{"compound": "MoNi4", "space_group": "I4/m", "experiment": "Ni0.8Mo0.2 (alloy, Fm-3m): Young's modulus 189 GPa (film, electrodeposited, 29 wt% Mo, about 6 nm grains, nanoindentation)", "method": "r²SCAN", "mean density of states in a window of roughly ±0.4 eV centred on E_F [states/eV per atom]": 1.037, "arithmetic mean of the Voigt and Reuss shear moduli [GPa]": 97.56, "Young's modulus E in the Hill approximation [GPa]": 258.9, "elastic stiffness constant C11 [GPa]": 348.8, "elastic stiffness constant C12 [GPa]": 185.6, "elastic stiffness constant C13 [GPa]": 210.8}
{"compound": "Cr3Si-type Mo3Al", "system": "Bi on the Al site, site fraction 1/8", "method": "HISS", "mean density of states in a window of roughly ±0.4 eV centred on E_F [states/eV per atom]": 0.380}